DFT results

formula & system & method & remark & result \\
\hline
Cu2O(100) with 5.6 bridging OH per nm² (a model of copper's native oxide), carrying the product of Mo(cht)(CO)3 → Mo(cht)(CO)2* + CO & reaction Mo(cht)(CO)2* + H2 → Mo(cht)(CO)(H2)* + CO, 1.43 nm² slab cell, gas phase at 10 Pa & transition-state theory on rev-vdW-DF2//r2SCAN+rVV10 & not checked against measurements; an unconfirmed saddle; the adsorbed and transition states count from slightly different forms of the surface; with estimated vibrations & log10 of the site-normalised net rate (s⁻¹) at 150 °C, parallel reactions not considered -11.7; log10 of the site-normalised net rate (s⁻¹) at 250 °C, parallel reactions not considered -8.6; log10 of the site-normalised net rate (s⁻¹) at 350 °C, parallel reactions not considered -6.5; log10 of the site-normalised net rate (s⁻¹) at 450 °C, parallel reactions not considered -5.0 \\
uncovered cubic TaN(100) in a distorted form & reaction Ru(EtCp)(dmpd) → C14H19Ru* + H* (by C-H scission, with the H going to the surface's N; Ru(EtCp)(dmpd) = (2,4-dimethylpentadienyl)(ethylcyclopentadienyl)ruthenium), supercell area of 1.54 nm² & optB88-vdW//r2SCAN+rVV10 & not checked against measurements; a structure isn't fully relaxed; its electronic state is in doubt; the ideal slab's distortion is peculiar to this cell & ΔE, separated reactants → adsorbed products, annealed surface -2.14 eV \\
Cu(100)(c(2×2))-Cl with Cl at θ = 0.5 in hollow sites of fourfold coordination & reaction HfCl4 → HfCl4 (which only trades Cl with the surface, and is left with no bond to it), supercell area of 1.01 nm² & r2SCAN+rVV10 & - & Bader charge of the reacting Cu atom at the transition state 0.22 e; Bader charge of the reacting Hf atom at the transition state 2.41 e; Bader charge of the reacting Cl atom at the transition state -0.64 e \\
bare Mo(110) & reaction ZnEt2 → C4H9Zn* + H* (by C-H scission; ZnEt2 = diethylzinc) at a full inhibitor layer of butanethiol (bound by BuSH → C4H9S* + ½ H2; 5.9 per nm²), 1.54 nm² cell & optB88-vdW//r2SCAN+rVV10 & not checked against measurements; other bonds change too; the inhibitors move aside, over an unknown barrier & ΔE$_{rxn}$ (separated reactants → adsorbed products) 0.58 eV \\
amorphous Al2O3 with 7.2 OH per nm² & diethylzinc adsorbed on a full inhibitor layer of aniline (bound by aniline + OH* → C6H6N* + H2O; 4.5 per nm²), less one molecule per cell,, 1.11 nm² cell & rev-vdW-DF2//r2SCAN+rVV10 & not checked against measurements; crowded by its periodic images; one patch of a glass that a learned potential made; the slab has a lower form & adsorption energy of the intact molecule, negative when bound -0.49 eV \\
clean CoSi$_{2}$(111) terminated by a Si-Co-Si trilayer & MoF6 adsorbed, supercell area of 1.10 nm² & transition-state theory on rev-vdW-DF2//r2SCAN+rVV10 & not checked against measurements; includes a rearrangement of the surface; the adsorbed molecule has a nearly broken bond & activation energy for molecular desorption from the Arrhenius equation at 250 °C 1.43 eV; lg(k$_{des}$/s⁻¹), molecular desorption, T = 150 °C -0.9; lg(k$_{des}$/s⁻¹), molecular desorption, T = 250 °C 2.4; lg(k$_{des}$/s⁻¹), molecular desorption, T = 350 °C 4.6; lg(k$_{des}$/s⁻¹), molecular desorption, T = 450 °C 6.1 \\
SiOCH, modeled as methylated amorphous SiO$_{2}$ with 2.8 Si-CH$_{3}$ and 1.4 OH per nm² & reaction O-H* + NiCp2 → O-Ni(C5H5)* + CpH (NiCp2 = bis(cyclopentadienyl)nickel) at a full inhibitor layer of (dimethylamino)trimethylsilane (bound by SiMe3(NMe2) + H* → SiC3H9* + C2H7N; 0.7 per nm²), supercell area of 1.45 nm² & HSE06-D3(BJ)//r2SCAN+rVV10 & not checked against measurements; one patch of a glass that a learned potential made; the slab may have a lower form & E$_{TS}$ relative to the separated reactants 1.16 eV; ΔE‡ (from the adsorbed state) 1.82 eV; increase in TS energy caused by the inhibitor, relative to the uninhibited surface, each at its best site 0.97 eV; ΔE$_{rxn}$ (separated reactants → adsorbed products) 0.60 eV; energy of the separated products relative to the separated reactants 0.77 eV \\
W(110)-(2×1)-O (0.5 ML, threefold hollow sites) & MoCl5 adsorbed on a full inhibitor layer of (dimethylamino)trimethylsilane (bound by SiMe3(NMe2) → SiC3H9* + C2H6N*; 1.2 per nm²), less one molecule per cell,, 1.70 nm² slab cell, gas phase at 10 Pa & transition-state theory on r2SCAN+rVV10 & not checked against measurements; with estimated vibrations & log10 of the equilibrium fractional coverage by the intact molecule at 400 °C, ignoring reactions 0.0 \\
pristine NiSi(010) in the Pnma setting, where b is the smallest lattice parameter & reaction Hf(NMe2)4 → C8H23HfN4* + H* (by C-H scission; Hf(NMe2)4 = tetrakis(dimethylamido)hafnium), supercell area of 1.13 nm² & RPBE//r2SCAN+rVV10 & r2SCAN+rVV10 missed its lab check on barriers; crowded by its periodic images; the slab has a lower form & ΔE‡ (from the adsorbed state) 1.59 eV; E$_{TS}$ relative to the separated reactants 1.47 eV \\
amorphous MoO3 with 4.1 OH per nm² (a model of molybdenum's native oxide), carrying the product of Ru(chd)(CO)3 → Ru(chd)(CO)2* + CO & H2 adsorbed, supercell area of 1.46 nm² & rev-vdW-DF2//r2SCAN+rVV10 & not checked against measurements; one patch of a glass that a learned potential made; the precursor's own reaction is doubtful & adsorption energy of the intact molecule, negative when bound -0.05 eV \\
amorphous HfO$_{2}$ with 6.7 OH/nm² & (cyclopentadienyl)trimethoxohafnium adsorbed on a full inhibitor layer of (dimethylamino)trimethylsilane (bound by SiMe3(NMe2) + H* → SiC3H9* + C2H7N; 2.5 per nm²), less one molecule per cell,, supercell area of 1.19 nm² & HSE06-D3(BJ)//r2SCAN+rVV10 & not checked against measurements; one patch of a glass that a learned potential made & adsorption energy of the intact molecule, negative when bound -1.68 eV \\
clean ruthenium (0001) surface & reaction CCTBA → C12H9Co2O6* + H* (by C-H scission; CCTBA = dicobalt hexacarbonyl tert-butylacetylene) at a full inhibitor layer of aniline (bound by aniline → C6H6N* + ½ H2; 1.9 per nm²), supercell area of 1.57 nm² & rev-vdW-DF2//r2SCAN+rVV10 & not checked against measurements; other bonds change too; the inhibitors move aside, over an unknown barrier & ΔE$_{rxn}$ (separated reactants → adsorbed products) -4.23 eV \\
amorphous Si3N4 with 4.3 NH2 and 4.3 NH per nm², carrying the product of N-H* + Ru(acac)3 → N-Ru(acac)2* + Hacac & H2 adsorbed, supercell area of 2.33 nm² & rev-vdW-DF2//r2SCAN+rVV10 & not checked against measurements; one patch of a glass that a learned potential made; the slab has a lower form & adsorption energy of the intact molecule, negative when bound -0.09 eV \\
Si$_{0.5}$Ge$_{0.5}$(100)(2×1) at 1 ML H coverage (one H on each dimer atom) & reaction Ge-H* + Ru(EtCp)2 → Ge-Ru(EtCp)* + EtCpH (Ru(EtCp)2 = bis(ethylcyclopentadienyl)ruthenium), supercell area of 1.22 nm² & optB88-vdW//r2SCAN+rVV10 & r2SCAN+rVV10 missed its lab check on barriers; one random arrangement of the alloy & ΔE‡ (from the adsorbed state) 1.68 eV; E$_{TS}$ relative to the separated reactants 0.83 eV \\
clean TiN(100) & reaction [C4H9S]* + RuCpEt(CO)2 → [C4H9S]Ru(C5H5)Et(CO)* + CO (RuCpEt(CO)2 = dicarbonyl(cyclopentadienyl)(ethyl)ruthenium) at a full inhibitor layer of butanethiol (bound by BuSH → C4H9S* + ½ H2; 5.6 per nm²), less one molecule per cell,, 1.78 nm² slab cell, gas phase at 10 Pa & transition-state theory on optB88-vdW//r2SCAN+rVV10 & not checked against measurements; a higher saddle may lie on the way; from a constrained structure, not a true saddle; the reference layer relaxed to a lower form; with estimated vibrations & log10 of the reaction probability at 250 °C -31.6 \\
clean TiC(100) & reaction Ru(dmbd)(CO)3 → Ru(dmbd)(CO)2* + CO* (Ru(dmbd)(CO)3 = tricarbonyl(2,3-dimethylbutadiene)ruthenium), supercell area of 1.21 nm² & r2SCAN+rVV10 & not checked against measurements & ΔE$_{rxn}$ (separated reactants → adsorbed products) -2.20 eV \\
Si(100)-(2×1), with one NH2 and one H on each dimer, and every NH2 on the same side of the row & reaction Mo(CO)6 → MoC6O6(NH2)* (in which the surface's Si-N bond parts, with what it took from the surface in brackets), 1.18 nm² cell, gas at 10 Pa & transition-state theory on optB88-vdW//r2SCAN+rVV10 & r2SCAN+rVV10 missed its lab check on sticking probabilities; the product can fall back, so it assumes a further step that takes 1 s; with estimated vibrations & log10 of the site-normalised net rate (s⁻¹) at 150 °C, parallel reactions not considered -12.6; log10 of the site-normalised net rate (s⁻¹) at 250 °C, parallel reactions not considered -13.2; log10 of the site-normalised net rate (s⁻¹) at 350 °C, parallel reactions not considered -13.6; log10 of the site-normalised net rate (s⁻¹) at 450 °C, parallel reactions not considered -13.9 \\
wurtzite-type CoO(0001) surface with a bridging OH coverage of 5.7 nm⁻² (model of the native oxide of Co) & reaction C2H5O* → C2H4 + OH* at a full inhibitor layer of ethanol (bound by EtOH + OH* → C2H5O* + H2O; 5.7 per nm²), supercell area of 1.40 nm² & transition-state theory on optB88-vdW//r2SCAN+rVV10 & r2SCAN+rVV10 missed its lab check on layers' densities and losses; the initial surface has a lower form; the loss may only thin the layer; the reference surface relaxed to a lower form; this method nearly closes the oxide's gap; with estimated vibrations & log10 of the site-normalised net rate (s⁻¹) at 150 °C, parallel reactions not considered -9.5; log10 of the site-normalised net rate (s⁻¹) at 250 °C, parallel reactions not considered -5.1; log10 of the site-normalised net rate (s⁻¹) at 350 °C, parallel reactions not considered -2.1; log10 of the site-normalised net rate (s⁻¹) at 450 °C, parallel reactions not considered 0.0 \\
hydroxylated wurtzite ZnO(0001), with 5.6 bridging OH per nm² & (cyclopentadienyl)tris(dimethylamido)hafnium adsorbed, 1.08 nm² cell, gas at 10 Pa & transition-state theory on r2SCAN+rVV10 & not checked against measurements; a lower, reacted state exists; includes a rearrangement of the surface; the adsorbed molecule has a nearly broken bond; the polar slab has an unscreened field & log10 of the equilibrium fractional coverage by the intact molecule at 250 °C, ignoring reactions 0.0 \\
hydroxylated ($\bar{1}$11) surface of monoclinic ZrO$_{2}$, with 4.5 bridging OH groups per nm² & bis(acetylacetonato)dioxomolybdenum adsorbed, supercell area of 1.33 nm² & transition-state theory on r2SCAN+rVV10 & not checked against measurements; includes a rearrangement of the surface & activation energy for molecular desorption from the Arrhenius equation at 250 °C 2.09 eV; log10 of the frequency factor for molecular desorption in s⁻¹ at 250 °C 21.1; lg(k$_{des}$/s⁻¹), molecular desorption, T = 150 °C -3.8; lg(k$_{des}$/s⁻¹), molecular desorption, T = 250 °C 1.0; lg(k$_{des}$/s⁻¹), molecular desorption, T = 350 °C 4.2; lg(k$_{des}$/s⁻¹), molecular desorption, T = 450 °C 6.5 \\
native oxide of tungsten, modeled as amorphous WO$_{3}$ with 4.1 OH per nm² & reaction O-H* + MoO2Cl2 → O-MoO2Cl* + HCl at a full inhibitor layer of butylphosphonic acid (bound by BuPO3H2 + OH* → PC4H10O3* + H2O; 1.4 per nm²), 1.46 nm² slab cell, gas phase at 10 Pa & transition-state theory on HSE06-D3(BJ)//r2SCAN+rVV10 & not checked against measurements; one patch of a glass that a learned potential made; with estimated vibrations & −k$_{B}$ d ln k$_{des}$/d(1/T) of the gaseous product at 400 °C 0.35 eV; log10 k$_{des}$ (k$_{des}$ in s⁻¹) for the gaseous product at 400 °C 13.1 \\
hydroxylated hexagonal La$_{2}$O$_{3}$(0001) slab with a surface OH concentration of 10.0 nm⁻² & reaction O-H* + HfCl4 → O-HfCl3* + HCl, 1.20 nm² slab cell, gas phase at 10 Pa & transition-state theory on HSE06-D3(BJ)//r2SCAN+rVV10 & not checked against measurements; other bonds change too; the slab has a lower form; the surface has many forms, and lower ones may exist & log10 k$_{des}$ (k$_{des}$ in s⁻¹) for the gaseous product at 250 °C 10.5 \\
bare cubic TaN(100), distorted versus amorphous SiO2 with 4.1 OH per nm² & initial uptake of MoO2Br2 with no inhibitor, 10 Pa precursor partial pressure & transition-state theory on optB88-vdW//r2SCAN+rVV10 (no better than guessing on published processes) & r2SCAN+rVV10 missed its lab check on sticking probabilities; first steps on ideal surfaces, not a film's selectivity; one patch of a glass that a learned potential made; the limits are for a further step that takes 1 s or no time; the slab has a lower form; this approach missed its lab check on selectivity; uptake on TaN(100) may be too high & lower bound on log10 of the TaN(100):SiO$_{2}$ uptake-rate ratio at 250 °C 2.3; lower bound on log10 of the TaN(100):SiO$_{2}$ uptake-rate ratio at 400 °C 2.9; lower bound on log10 of the TaN(100):SiO$_{2}$ uptake-rate ratio at 550 °C 3.2; upper limit of log10 of the uptake rate on TaN(100) over that on SiO$_{2}$ at 250 °C 5.2; upper limit of log10 of the uptake rate on TaN(100) over that on SiO$_{2}$ at 400 °C 5.1; upper limit of log10 of the uptake rate on TaN(100) over that on SiO$_{2}$ at 550 °C 5.1 \\